Calculations on Mg₄S₂SeTe [R3m, no. 160] with GGA-PBEsol (remark: doubtful) yield a mean electronic relative permittivity of 4.800 and a long-wavelength refractive index (mean over directions) of 2.191.
With r²SCAN, we obtain for In₂Ga₃P₂As₃ [Imm2, no. 44] (+2% biaxial strain in the (001) plane, other dimensions held) a lowest optical phonon at the zone centre (negative if imaginary) of 52.29 cm⁻¹.
With optB88-vdW, we obtain for Zn₂Al₇ [P-31m, no. 162] (remark: doubtful) a density of states within about 0.2 eV of the Fermi level of 0.347 states/eV per atom.
Calculations on Ba₂Sr₂Bi₂O [I4/mmm, no. 139] with HSE yield a density of 5.982 g/cm³, a mean distance to the nearest neighbour of 2.963 Å, a lattice constant a of 5.211 Å, a lattice constant c of 18.07 Å, a mean distance from Ba to its nearest neighbour of 2.606 Å and a mean distance from Sr to its nearest neighbour of 3.109 Å.
Calculations on Ba₄ClF₇ [Pm, no. 6] with DD-PBE0 yield a theoretical smallest direct gap of 9.746 eV.
With HSE, we obtain for Ca2PtRh3 [R-3m] a theoretical band gap of 0.0 eV.
Calculations on palmierite-type Ba₃Nb₂O₈ [R-3m, no. 166] (-1% biaxial strain in the (10-10) plane) with r²SCAN yield an energy relative to the unstrained cell of 1.622 meV/atom and a mean in-plane stress, positive in tension of -1.498 GPa.
With GGA-PBEsol, we obtain for RbAgH₂I₄ [I222, no. 23] an elastic Debye temperature of 111.5 K.
With GGA-PBEsol, we obtain for Cs₂O₈IBr [I-4m2, no. 119] (+0.5% biaxial strain in the (001) plane) a theoretical band gap of 2.5 eV.
Calculations on EuMgZnAl [F-43m, no. 216] (at 1.5 GPa) with GGA-PBEsol yield a theoretical band gap of 0.0 eV.
With r²SCAN, we obtain for ZrCuIn₂ [P4/mmm, no. 123] a density of 8.233 g/cm³, a mean distance to the nearest neighbour of 3.005 Å, a lattice constant a of 4.294 Å, a lattice constant c of 4.204 Å and a mean distance from the Cu site to its 12 nearest neighbours of 3.015 Å.
With r²SCAN, we obtain for CaAg₂In [Fm-3m, no. 225] (at 3 GPa) (remark: without LO-TO splitting) a highest zone-center phonon frequency of 212 cm⁻¹.
Calculations on MgRuIrAl [F-43m, no. 216] with TM yield a density of states within about 0.2 eV of the Fermi level of 0.840 states/eV per atom and a mean Fermi velocity of 5.190 10⁵ m/s.
Calculations on Zr₃FeZn₂ [P4/mmm, no. 123] with r2SCAN+rVV10 yield a net magnetic moment of 0.1 μB per atom.
Calculations on SrSn₄Se₅ [Immm, no. 71] with HISS yield a theoretical smallest direct gap of 0.644 eV and a hole mass (harmonic mean over directions) of 0.108 m_e.
Calculations on Cu₂TlAlSe₂S₂ [P1, no. 1] with r²SCAN yield a mean distance from S to its 4 nearest neighbours of 2.364 Å.
With HISS, we obtain for PdPtSb₂ [P-3m1, no. 164] a density of states within about 0.4 eV of the Fermi level of 0.331 states/eV per atom.
With GGA-PBEsol, we obtain for Tl₃InP₂As₂ [C2, no. 5] a volume of 28 Å³ per atom.
Calculations on GaBr₂I [P-1, no. 2] (at 4 GPa) with LDA yield a volume of 27 Å³ per atom.
Calculations on AgCd₂GaS₄ [I-42m, no. 121] with GGA-PBEsol yield an elastic constant C33 of 79.05 GPa, an elastic constant C44 of 26.99 GPa, a Poisson's ratio (Hill average) of 0.365, a longitudinal speed of sound in a polycrystal of 4.370 km/s, a transverse speed of sound in a polycrystal of 2.013 km/s and an elastic Debye temperature of 238.2 K.
With TASK, we obtain for Tl₂PdHgCl₆ [C2/m, no. 12] (+1.5% shear strain between [001] and [010]) a theoretical band gap of 1.8 eV.
With r²SCAN, we obtain for GaAlB₂N₄ [Amm2, no. 38] (+0.8% biaxial strain in the (001) plane) a lattice constant a of 2.835 Å, a lattice constant b of 5.666 Å, a lattice constant c of 8.300 Å, a density of 4.343 g/cm³, a mean distance to the nearest neighbour of 1.702 Å and a shortest distance from Al to its first shell of neighbours of 1.849 Å.
Calculations on LaGe₂TaO₈ [I-4, no. 82] with PET-MAD-S 1.6 (machine-learned potential) yield a volume of 11 Å³ per atom.
Calculations on Ti₂PtAl₃ [R-3m, no. 166] with GGA-PBEsol (remark: without LO-TO splitting) yield a highest zone-center phonon frequency of 543 cm⁻¹.
With GGA-PBEsol, we obtain for Mg3Pd4In2 [P-3m1] a density of states within about 0.2 eV of the Fermi level of 0.361 states/eV per atom.
With HSE, we obtain for K₃NaMoWO₈ [P3m1, no. 156] (-0.5% uniaxial strain along [11-20]) (remark: without LO-TO splitting) a highest zone-center phonon frequency of 979 cm⁻¹.
Calculations on Mg₂Sn₄S₅Se [Pmm2, no. 25] (on the lattice of Mg2Pb4S5Se) with HSE yield a theoretical smallest direct gap of 1.069 eV.
With r²SCAN, we obtain for CuSc₃P₂Te₂ [P-4m2, no. 115] a formation energy of -1.0 eV per atom.
With PET-OMat-S (machine-learned potential), we obtain for C₄VMo₇ [P3m1, no. 156] a volume of 12 Å³ per atom.
Calculations on Ta₂Co₃Ni [R-3m, no. 166] with r²SCAN yield a density of 13.34 g/cm³, a mean distance to the nearest neighbour of 2.481 Å, a lattice constant a of 4.740 Å, a lattice constant c of 11.47 Å, a mean distance from Co to its 6 nearest neighbours of 2.364 Å and a mean distance from Ni to its 6 nearest neighbours of 2.350 Å.
With LDA, we obtain for TaTi₂SiC₄ [P3m1, no. 156] (-1.6% uniaxial strain along [0001]) a volume of 12 Å³ per atom.
Calculations on CsMgAuSe₂ [P2/c, no. 13] with optB86b-vdW yield a volume of 29 Å³ per atom.